Simulation summary

HSE06 gives palmierite-type Sr₃V₂O₈ ((10-10) biaxial strain, ε = +1%) a perpendicular strain ε⊥ along the (10-10) normal of -0.953 %. PET-OMat-S+D3(BJ) (machine-learned potential) predicts that Hf2PtS6 in P-3m1 has a wavenumber of the lowest-lying optical phonon at the Brillouin zone centre (negative if imaginary) of 25.58 cm-1.